DFT results

According to r2SCAN+rVV10, Pb6PoSe5 [C2/m] has a heat of formation of -0.59 eV atom⁻¹.

At the r2SCAN meta-GGA level, RhSc2Si [Amm2] shows a heat of formation of -0.88 eV atom⁻¹.